When the reaction [C8H18O3P]* + Mo(CO)6 → [C8H18O3P]Mo(CO)5* + CO at a full inhibitor layer of octylphosphonic acid (bound by OctPO3H2 → PC8H18O3* + ½ H2; 5.0 per nm²) on clean (100) surface of TiN (10 Pa gas pressure, 1.78 nm² cell) is calculated with transition-state theory on r2SCAN+rVV10 (remark: not checked against measurements; from a constrained structure, not a true saddle; with estimated vibrations), the kB T² d ln k/dT for the reaction from the adsorbed state at 250 °C is 3.75 eV, the log₁₀ of the Arrhenius prefactor for the surface reaction starting from the adsorbed state, in s⁻¹, at 250 °C is 10.6, the log10 of the first-order rate constant for reaction of the adsorbed species, in s⁻¹, at 250 °C is -25.5 and the log10 of the reaction probability at 250 °C is -37.7.
When the reaction AlMe2(OiPr) → AlC4H10O* + CH3* (AlMe2(OiPr) = isopropoxodimethylaluminium) at a full inhibitor layer of aniline (bound by aniline → C6H6N* + ½ H2; 2.7 per nm²), less one molecule per cell, on W (110), bare (10 Pa gas pressure, 1.48 nm² cell) is calculated with transition-state theory on r2SCAN+rVV10 (remark: not checked against measurements; the product can fall back, so it assumes a further step that takes 1 s; with estimated vibrations), the log10(r_net / s⁻¹) per site at 150 °C, competing reactions neglected is 3.1, the log10(r_net / s⁻¹) per site at 250 °C, competing reactions neglected is 2.5 and the log10(r_net / s⁻¹) per site at 350 °C, competing reactions neglected is 2.1.
When the reaction Hf(NMe2)4 → Hf(NMe2)3* + NMe2* (Hf(NMe2)4 = tetrakis(dimethylamido)hafnium) at a full inhibitor layer of butylsilane (bound by SiH3(nBu) → SiC4H10* + H2; 6.3 per nm²), less one molecule per cell, on Ru (0001), bare (10 Pa gas pressure, 1.57 nm² cell) is calculated with transition-state theory on r2SCAN+rVV10 (remark: not checked against measurements; a surface atom is drawn up, over an unknown barrier; from a constrained structure, not a true saddle; the reference layer relaxed to a lower form; with estimated vibrations), the log₁₀ of the Arrhenius prefactor for the surface reaction starting from the adsorbed state, in s⁻¹, at 250 °C is 8.6 and the log10 of the first-order rate constant for reaction of the adsorbed species, in s⁻¹, at 250 °C is -52.7.
We ran transition-state theory on rev-vdW-DF2//r2SCAN+rVV10 on the reaction Ru(EtCp)(dmpd) → Ru(dmpd)* + EtCp* (Ru(EtCp)(dmpd) = (2,4-dimethylpentadienyl)(ethylcyclopentadienyl)ruthenium) at a full inhibitor layer of aniline (bound by aniline → C6H6N* + ½ H2; 5.4 per nm²) on bare Cu(111) (1.48 nm² cell, gas at 10 Pa) (remark: not checked against measurements; a surface atom is drawn up, over an unknown barrier; from a constrained structure, not a true saddle; the final products' energy is unknown; with estimated vibrations) and found that its log10(r_net / s⁻¹) per site at 150 °C, competing reactions neglected is -34.6, its log10(r_net / s⁻¹) per site at 250 °C, competing reactions neglected is -28.2 and its log10(r_net / s⁻¹) per site at 350 °C, competing reactions neglected is -23.9.